{"formula": "ordered GaP0.5As0.5", "case": "thin film exposing the (0001) face, slab thickness of about 13 Å", "xc": "DFT-LDA", "work function [eV]": 4.23}
{"formula": "Sc5Ge3", "sg": "Fmmm", "case": "Mn substitutional on Sc (MnSc) (14-fold site), on 1 of 20 sublattice sites", "xc": "r2SCAN meta-GGA", "lattice constant a [Å]": 10.03, "lattice constant b [Å]": 10.03, "lattice constant c [Å]": 12.71, "mean distance from the doped site to its 14 nearest neighbours [Å]": 3.071, "change in volume per atom [%]": -1.216}
{"formula": "MgCd3Hg2Te6", "sg": "P1", "case": "In substitutional on Hg (InHg) (site 1 of 2), on 1 of 4 sublattice sites", "xc": "r2SCAN meta-GGA", "substitution energy [eV]": 0.15}
{"formula": "Sr2AgCu3P4", "sg": "P-4m2", "case": "neutral vacancy on the Cu sublattice (VCu) (4-fold site), 30-atom cell, chemical potentials of the pure elements", "xc": "HSE06 hybrid DFT", "remark": "doubtful: it includes the strain energy of another functional's geometry", "defect formation energy [eV]": 1.13}
{"formula": "Zr2TiN(100) slab", "sg": "Immm", "case": "6.6 Å thick film", "xc": "r2SCAN+SOC", "work function [eV]": 2.88}
{"formula": "RbO4Br", "sg": "Pnma", "case": "neutral vacancy on the Br sublattice (VBr), simulation box of 48 atoms", "xc": "HSE06 hybrid DFT", "calculated widest gap near the Fermi level [eV]": 1.815, "calculated gap between filled and empty levels [eV]": 1.273, "net spin moment of the cell [μB]": 3, "largest spin moment on one atom [μB]": 0.584}
{"formula": "ordered Cs0.5Rb0.5BiS2(100) slab", "sg": "C2", "case": "19.6 Å thick film", "xc": "HSE06 hybrid DFT", "calculated band gap [eV]": 2.54}
{"formula": "RbSO2H", "sg": "C2/m", "case": "F substitutional on O (FO) (site 2 of 3), on 1 of 16 sublattice sites", "xc": "SCAN0", "calculated gap between filled and empty levels [eV]": 3.385, "net spin moment of the cell [μB]": 1, "largest spin moment on one atom [μB]": 0.240}
{"formula": "NbZnGa", "sg": "P4/nmm", "case": "(100) surface, 9.2 Å film", "xc": "HSE06 hybrid DFT", "density of states within about 0.2 eV of the Fermi level [states/eV per atom]": 0.446}
{"formula": "HfSiSe4", "sg": "I41/a", "xc": "HSE06 hybrid DFT", "energy of formation [eV per atom]": -0.75}
{"formula": "ordered Sn0.1Ge0.3Si0.6", "sg": "Cm", "case": "neutral vacancy on the Si sublattice (VSi) (site 4 of 6), simulation box of 30 atoms", "xc": "HSE06 hybrid DFT", "remark": "doubtful: the moment doesn't fit the electron count, so bands are partly filled on this k-mesh", "calculated gap between filled and empty levels [eV]": 0.000, "net spin moment of the cell [μB]": 1, "largest spin moment on one atom [μB]": 0.121}
{"formula": "La2Pt4AlSi3", "sg": "C222", "case": "Pb substituting for Si (4-fold site), 1 in 9", "xc": "r2SCAN meta-GGA", "density of states within about 0.4 eV of the Fermi level [states/eV per atom]": 0.482}